First-principles data

MoB2P4 (P3m1) by DFT-r2SCAN => E<sub>f</sub> -0.47 eV/atom
tetragonal Ba<sub>4</sub>BiAs (P4/nmm, No. 129) by DFT-PBE => E<sub>f</sub> -0.82 eV/atom
inverse spinel magnesium orthotitanate (Imma, No. 74) by DFT-r2SCAN => E<sub>f</sub> -3.14 eV/atom [observed: Mg2TiO4 (Fd-3m): formation enthalpy -2164 kJ/mol (298 K)]
cubic Yb<sub>3</sub>PtN (Pm-3m, No. 221) by r²SCAN+rVV10 => E<sub>f</sub> -1.13 eV/atom
tetragonal ThCu<sub>2</sub>Si<sub>2</sub> (I4/mmm, No. 139) by DFT-r2SCAN => E<sub>f</sub> -0.60 eV/atom
CdSeO4 (Cmcm) by DFT-r2SCAN => E<sub>f</sub> -0.97 eV/atom [observed: CdSeO4 (phase not stated): formation enthalpy -151.3 kcal/mol (298 K)]
cubic Rh<sub>3</sub>CdB (Pm-3m, No. 221) by DFT-PBE => E<sub>f</sub> -0.20 eV/atom
Ba2SbH (R-3m) by r²SCAN+rVV10 => E<sub>f</sub> -0.92 eV/atom
tetragonal Sr<sub>2</sub>CoFeO<sub>6</sub> (I4/mmm, No. 139) by r²SCAN+U => E<sub>f</sub> -2.06 eV/atom
orthorhombic MnFeP<sub>2</sub> (Pmn2<sub>1</sub>, No. 31) by DFT-r2SCAN => E<sub>f</sub> -0.46 eV/atom
orthorhombic Ba<sub>2</sub>MgAl<sub>4</sub>Si (Pmmn, No. 59) by DFT-PBE => E<sub>f</sub> -0.27 eV/atom
hexagonal Hf<sub>12</sub>Ti<sub>9</sub>Mo<sub>4</sub>Sn<sub>15</sub> (P6<sub>3</sub>/mcm, No. 193) by DFT (LDA) => E<sub>f</sub> -0.39 eV/atom
tetragonal BaRhIrSb<sub>2</sub> (I-4m2, No. 119) by r²SCAN+rVV10 => E<sub>f</sub> -0.66 eV/atom
tetragonal ordered AlSb<sub>0.5</sub>As<sub>0.5</sub> (I-42d, No. 122) by r²SCAN+D4 => E<sub>f</sub> -0.41 eV/atom
tetragonal Pt<sub>2</sub>O<sub>3</sub>Cl<sub>2</sub> (I4<sub>1</sub>, No. 80) by DFT-r2SCAN => E<sub>f</sub> -0.54 eV/atom
orthorhombic CsSn<sub>2</sub>O<sub>2</sub>F<sub>5</sub> (Cmmm, No. 65) by r²SCAN+rVV10 => E<sub>f</sub> -2.56 eV/atom
monoclinic AsPSe<sub>3</sub> (P2<sub>1</sub>/c, No. 14) by r²SCAN+rVV10 => E<sub>f</sub> -0.10 eV/atom
rhombohedral ordered Na<sub>0.5</sub>Li<sub>0.5</sub>H (R-3m, No. 166) by DFT-PBE => E<sub>f</sub> -0.26 eV/atom
TiCuSn (P63mc) by DFT-r2SCAN => E<sub>f</sub> -0.24 eV/atom
CaY2S4 (Fd-3m) by DFT-r2SCAN => E<sub>f</sub> -2.38 eV/atom
orthorhombic Ni<sub>2</sub>RhZn<sub>2</sub> (Cmmm, No. 65) by DFT-r2SCAN => E<sub>f</sub> -0.24 eV/atom
LaTcSi (P4/nmm) by DFT-r2SCAN => E<sub>f</sub> -0.63 eV/atom
monoclinic SrSm<sub>2</sub>S<sub>2</sub>F<sub>4</sub> (C2/m, No. 12) by DFT-PBEsol => E<sub>f</sub> -3.29 eV/atom
orthorhombic ZrRu<sub>2</sub>SiC (Cmcm, No. 63) by DFT-r2SCAN => E<sub>f</sub> -0.57 eV/atom